DFT results

ScNbIr2Sb2(001) [Pmn2_1], outermost layer half a layer of Ir, subsurface ScSb; r2SCAN; work function 3.84 eV
ErCu2Si2(001) [I4/mmm], outermost layer half a layer of Er, subsurface Si; r2SCAN; work function 3.34 eV
Cu<sub>3</sub>AsSe<sub>3</sub>S(20-1) surface [Cm], AsSe<sub>2</sub>-terminated, with Cu beneath; r2SCAN; work function 5.51 eV
YAuIn(10-10) surface [P-62m], In-terminated, with Au beneath; r2SCAN; work function 4.42 eV